crystal; space group; case; theory; result
zirconium bromide ZrBr2; -; freestanding sheet; WC; hole conductivity effective mass (directional harmonic mean) 0.934 m_e
AlGaAsP; Pmm2, #25; -; PBE; hole conductivity effective mass (directional harmonic mean) 0.210 m_e
Pb2SiO4; I4/mmm, #139; -; r2SCAN; hole conductivity effective mass (directional harmonic mean) 0.866 m_e
tin silicide SnSi9; I-4, #82; -; PBE; "hole conductivity effective mass (directional harmonic mean) 0.209 m_e; shear modulus (VRH average) 56.45 GPa; Young's modulus E in the Hill approximation 137.5 GPa; elastic modulus C11 147.0 GPa; elastic modulus C12 43.46 GPa"